Computed values

DFT-PBEsol run on Mg₂SnO₄ (magnesium orthostannate) (space group P-3m1) finished: computed Eg^dir = 2.058 eV